DFT results

Task: estimate the DFT (r2SCAN) result for Li6NaO8RbSi2 (C2/m, #12).
Answer: energy offset between the first and second valence bands 0.04 eV

Q: What does DFT (r2SCAN) give for K2O12Te3Zr (R-3m, #166)?
A: The energy offset between the first and second valence bands is 0.00 eV.

Q: What does r2SCAN+rVV10 give for FIK2 (P4/nmm, #129)?
A: The energy offset between the first and second valence bands is 0.00 eV.

Q: What does r2SCAN+rVV10 give for GaNaSSe (Cc, #9)?
A: The energy offset between the first and second valence bands is 0.37 eV.